DFT results

orthorhombic HfAl2Ga in #22 was studied in hybrid DFT (HSE06) (remark: doubtful: it includes the strain energy of another functional's geometry), where its energy relative to the composition-weighted average of HfGa3 and HfAl3 in their I4/mmm forms equals 5.545 meV per atom.